Q: What does r2SCAN+D3(BJ) give for Ca2SrWO6 [C2/m]?
A: The electron effective mass is 1.13 mₑ.

Task: estimate the GGA-PBEsol result for MoCu [Pmmn].
Answer: formation energy from the elements 0.24 eV atom⁻¹

Task: estimate the HISS result for Zn2Hg2SeTe3 [P3m1] (-1.6% biaxial strain in the (10-10) plane).
Answer: average volume per atom 29.6 A^3/atom

Q: What does GGA-PBEsol give for AgLiTe [Pnma] (on the lattice of NaLiTe) (remark: without LO-TO splitting)?
A: The highest optical phonon frequency at Γ is 318 cm^-1.